When the 4-cation-layer unsupported (101) slab of anatase TiO$_2$ (space group I41/amd) ((2×1) cell, 2 NH$_3$(ads)/39 Å² on each side) is calculated with LDA on r2SCAN+rVV10 geometries (remark: not checked against measurements), the surface energy (mean of both faces, relative to the crystal and free NH3 at 0 K) is -0.20 J/m2 and the energy change from the bare film (per NH3 taken up, negative if favorable) is -1.183 eV.
We ran HSE06 on r2SCAN+rVV10 geometries on an m-HfO$_2$ (001) slab in vacuum (P21/c, 6 cation layers) (with 1 adsorbed HF per face in a 26 Å² surface unit cell) (remark: not checked against measurements) and found that its surface energy (mean of both faces, relative to the crystal and free HF at 0 K) is 0.17 J/m2, its energy relative to the bulk monoclinic (P21/c) phase and free HF at 0 K is 47.9 meV per cation and its energy change from the bare film (per HF taken up, negative if favorable) is -2.365 eV.